At the r2SCAN+rVV10 level, the etch step (*Si)Si(OH)3 + H2O(g) + NH3(g) → *SiH + NH3(g) + Si(OH)4(g) (H2O breaking the last Si-Si back bond, with NH3 as the proton's relay; once the site has reacted with 2 H2O) on H-covered Si(111) with one adatom bound to each topmost Si (periodic slab with a lateral area of 1.15 nm²) (remark: may include the relief of strain in an etched pit) shows an outward surface dipole change per cell from before to after the step, with any gas-phase product removed of -0.15 e Å.
At the r2SCAN+rVV10 level, the etch step (*O)SiF3 + CF2(g) → SiF3-CF2-*O (CF2 inserting into the Si-O back bond; once the site has reacted with 2 HF) on α-cristobalite SiO2(101) surface with a coverage of 4.9 F/nm² (periodic slab with a lateral area of 1.63 nm²) shows a dipole change Δμ per cell along the outward surface normal (adsorbed-product state minus starting surface) of 0.08 e Å.
At the r2SCAN+rVV10 level, the reaction Si2Cl6(g) + H* → SiCl3* + SiHCl3(g) (exchange with a surface group; the two bonds swap partners) at a surface Ge atom next to Si on H-covered Si(001)-2×1 (2.36 nm² cell) shows a Δμ⊥ per cell (TS minus unreacted surface, positive toward vacuum) of -0.07 e Å, a TS partial charge on the reacting Ge atom (Hirshfeld partitioning) of 0.00 e, a TS partial charge on the reacting H atom (Hirshfeld partitioning) of -0.07 e and a Δμz per cell (z outward, surface after the step minus surface before, any gaseous product removed) of -0.19 e Å.